First-principles data

Within LDA, TiAu4 [I4/m] (+2% biaxial strain in the (001) plane) (remark: doubtful: the average over energy may be far from the value at the Fermi level itself, and can even change the other way) is found to have a density of states within about 0.2 eV of the Fermi level of 0.519 states/eV per atom. ordered Mg0.5Zn0.5CuO2 [Pmm2] (Pmm2 configuration, 100% heteroatomic pairs) was studied in r²SCAN, where its density of states within about 0.4 eV of the Fermi level equals 0.286 states/eV per atom. ordered Fr2KI0.5Cl2.5 [P-3m1] (at p = 6 GPa) was studied in HSE06, where its calculated smallest direct gap equals 4.282 eV and its hole mass (harmonic mean over directions) equals 1.109 m_e. Within PBEsol, the Ni-Al compound Ni2Al3 [I4/mmm] is found to have a density of states within about 0.2 eV of the Fermi level of 0.267 states/eV per atom. Ge2ZrSnO6 [P4/mmm] was studied in r²SCAN, where its calculated band gap equals 1.67 eV. Within vdW-DF3-opt1, silver copper oxide (AgCuO2) [P2_1/c] (+5.4% shear, axes [100] and [010]) is found to have an energy relative to the unstrained cell of 4.599 meV/atom and a shear stress of 2.315 GPa. NiCu5 [Cmmm] (at 5 GPa) was studied in HISS, where its density of states within about 0.2 eV of the Fermi level equals 0.214 states/eV per atom. MgAs4S8 [P-1] was studied in LDA, where its density of states within about 0.4 eV of the Fermi level equals 0.303 states/eV per atom.